Simulation summary

GaInZnO4 [R3m, #160], B_Ga center, ordered structure, neutral charge state, defect concentration 1×10²⁰ cm⁻³; PBEsol (partly with r²SCAN force constants) + T-matrix and Boltzmann transport (remark: the same calculation in r2SCAN missed its lab check; the real, disordered material conducts heat much less well); κph(300 K) along c: 15.0 W m⁻¹ K⁻¹